First-principles data

CsAcPo2 [R3m] was studied in HSEsol, where its net spin moment equals 0.00 μB per atom. Within r2SCANh, tetragonal DyCuOSe [P4/nmm] (remark: 4f moments left out) is found to have a net spin moment of 0.00 μB per atom. orthorhombic RbKPdO2 [Imm2] was studied in r2SCAN+rVV10, where its net spin moment equals 0.00 μB per atom. Li3MgNbO5 [P-1] was studied in r2SCAN+U, where its net spin moment equals 0.00 μB per atom. tetragonal RbH2AsO4 [I-42d] was studied in DFT (r2SCAN), where its net spin moment equals 0.00 μB per atom. tetragonal PCl6 [I4/m] was studied in r2SCAN+D4, where its net spin moment equals 0.00 μB per atom. monoclinic BaFe2SbO6 [P21/m] was studied in DFT (r2SCAN), where its net spin moment equals 0.00 μB per atom. tetragonal BaRh4P4 [P4/mmm] was studied in r2SCAN+rVV10, where its net spin moment equals 0.00 μB per atom. Within r2SCANh, tetragonal potassium lanthanum fluoride [I41/amd] is found to have a net spin moment of 0.00 μB per atom. orthorhombic Ba2Sn [Pnma] was studied in DFT (r2SCAN), where its net spin moment equals 0.00 μB per atom. tetragonal Rh5Be3Zn2 [P4/mmm] was studied in DFT (r2SCAN), where its net spin moment equals 0.00 μB per atom. tetragonal Ag2BaGaTe4 [I-42m] was studied in DFT (r2SCAN), where its net spin moment equals 0.00 μB per atom. Within r2SCAN+U, Ac2FeAlO6 [P4/mbm] is found to have a net spin moment of 0.00 μB per atom. Within DFT (PBE), hexagonal CsRbMoO4 [P63mc] is found to have a net spin moment of 0.00 μB per atom. Within r2SCAN+U, monoclinic CrB2O4 [P21/c] is found to have a net spin moment of 0.00 μB per atom. LuIrC [P42/mmc] was studied in rev-vdW-DF2, where its net spin moment equals 0.00 μB per atom. Within DFT (PBE), tetragonal KGdRu4Ge4 [P4/mmm] is found to have a net spin moment of 0.00 μB per atom. Within vdW-DF3-opt2, monoclinic strontium iodide [P21/c] is found to have a net spin moment of 0.00 μB per atom. Within DFT (PBE), tetragonal SrHfN2 [P4/nmm] is found to have a net spin moment of 0.00 μB per atom. ThTc2Ru2B4 [P-4] was studied in DFT (r2SCAN), where its net spin moment equals 0.00 μB per atom. monoclinic NaUN2 [C2/c] was studied in DFT (r2SCAN), where its net spin moment equals 0.00 μB per atom. monoclinic K10O(O2)4 [C2/m] was studied in DFT (PBE), where its net spin moment equals 0.00 μB per atom. Within r2SCAN+U, Ni5O8 [R-3m] is found to have a net spin moment of 0.31 μB per atom. tetragonal beryllium silicon nitride [P-4m2] was studied in DFT (r2SCAN), where its net spin moment equals 0.00 μB per atom.